First-principles data

1. InSb-IV (Cmcm, No. 63), point defect Hf_In (site 1 of 2), 1 out of 12: DFT-PBEsol substitution energy E_sub -0.18 eV
2. CdZnI₄ (cadmium zinc iodide) (P4̄m2, No. 115), point defect Te_I (next to 2 Cd), 1 out of 16: r2SCAN+rVV10 (remark: doubtful: it includes the strain energy of another functional's geometry) substitution energy E_sub 1.82 eV